mercury zinc antimonide (HgZnSb) in #129 / PET-OMAD-S (machine-learned potential) (remark: doubtful: it relaxed to a cell whose proportions differ from the given one's by over 8%) / C$_{11}$: 38.34 GPa / C$_{12}$: 40.90 GPa / C$_{13}$: 27.76 GPa / C$_{33}$: 41.73 GPa / C$_{44}$: 1.59 GPa
lanthanum scandium oxide (LaScO$_{3}$) in #156 / DFT-r2SCAN (remark: doubtful: the cell is unstable against strain in DFT) / C$_{11}$: 195.4 GPa / C$_{12}$: 158.0 GPa / C$_{13}$: 79.85 GPa / C$_{33}$: 139.1 GPa / C$_{44}$: 64.45 GPa
Cu-In compound Cu$_{3}$In$_{4}$ in #139 / PET-OMat-S (machine-learned potential) / C$_{11}$: 79.29 GPa / C$_{12}$: 67.17 GPa / C$_{13}$: 33.15 GPa / C$_{33}$: 83.65 GPa / C$_{44}$: -38.21 GPa
platinum silicide (PtSi) in #221, constrained to the CoSi lattice / MACE-MPA-0 (machine-learned potential) / C$_{11}$: 631.2 GPa / C$_{12}$: 640.3 GPa / C$_{44}$: 189.9 GPa
tin titanium nitride (SnTiN$_{2}$) in #166 / SevenNet-l3i5 (machine-learned potential) / C$_{11}$: 318.2 GPa / C$_{12}$: 114.6 GPa / C$_{13}$: 78.79 GPa / C$_{33}$: 254.2 GPa / C$_{44}$: -45.01 GPa
lanthanum lutetium oxide (LaLuO$_{3}$) in #164 / MACE-MPA-0 (machine-learned potential) / C$_{11}$: 179.3 GPa / C$_{12}$: 152.7 GPa / C$_{13}$: 83.75 GPa / C$_{33}$: 159.7 GPa / C$_{44}$: 56.84 GPa
In4N3Sb in P3m1 / PET-OMat-S (machine-learned potential) (remark: doubtful: the cell is unstable against strain in DFT) / C$_{11}$: 123.0 GPa / C$_{12}$: 61.39 GPa / C$_{13}$: 28.87 GPa / C$_{33}$: 76.02 GPa / C$_{44}$: -12.60 GPa
Ni in Fm-3m / DFT-PBE / C$_{11}$: 273.8 GPa / C$_{12}$: 155.3 GPa / C$_{44}$: 130.0 GPa / polycrystalline Poisson's ratio ν (Hill average): 0.291 / longitudinal wave velocity of the polycrystalline aggregate: 6.030 km s⁻¹ / transverse sound velocity v$_{t}$ of the polycrystalline aggregate: 3.276 km s⁻¹ [lab value: C11 = 245 GPa (single crystal, 300 K), C12 = 150.8 GPa (fcc, 0 K), C44 = 124.7 GPa (single crystal, 293 K, adiabatic), Poisson's ratio = 0.31 (fcc), longitudinal speed of sound = 5608 m/s (293 K, unmagnetized, soft), transverse speed of sound = 2990 m/s]
ScBN$_{2}$ in #166 / SevenNet-0 (machine-learned potential) (remark: doubtful: the cell is unstable against strain in DFT) / C$_{11}$: -217.9 GPa / C$_{12}$: 919.5 GPa / C$_{13}$: 153.3 GPa / C$_{33}$: 601.8 GPa / C$_{44}$: -25.13 GPa
Cs$_{5}$SeCl$_{3}$ in #189 / MACE-MPA-0+D3(BJ) (machine-learned potential) / C$_{11}$: 17.42 GPa / C$_{12}$: 16.87 GPa / C$_{13}$: 6.16 GPa / C$_{33}$: 23.86 GPa / C$_{44}$: -5.16 GPa
zinc tin oxide (ZnSnO$_{2}$) in #99 / PBE+D3(BJ) (remark: doubtful: the cell is unstable against strain in DFT) / C$_{11}$: 90.49 GPa / C$_{12}$: 83.88 GPa / C$_{13}$: 9.56 GPa / C$_{33}$: 20.32 GPa / C$_{44}$: -5.16 GPa
NiPd in Pm-3m, at 1.5 GPa / EAM (force field) / C$_{11}$: 130.4 GPa / C$_{12}$: 149.8 GPa / C$_{44}$: 87.47 GPa
CdSnO2 in P4mm / rev-vdW-DF2 (remark: doubtful: the cell is unstable against strain in DFT) / C$_{11}$: 40.18 GPa / C$_{12}$: 56.28 GPa / C$_{13}$: 13.13 GPa / C$_{33}$: 25.96 GPa / C$_{44}$: -18.70 GPa
SnZn4O5 in R3m / SevenNet-0 (machine-learned potential) / C$_{11}$: 110.4 GPa / C$_{12}$: 111.8 GPa / C$_{13}$: 60.37 GPa / C$_{33}$: 177.4 GPa / C$_{44}$: -66.61 GPa
Al3Ge2 in P4/mbm / MACE-MPA-0 (machine-learned potential) / C$_{11}$: 35.31 GPa / C$_{12}$: 84.69 GPa / C$_{13}$: 53.56 GPa / C$_{33}$: 85.96 GPa / C$_{44}$: 17.16 GPa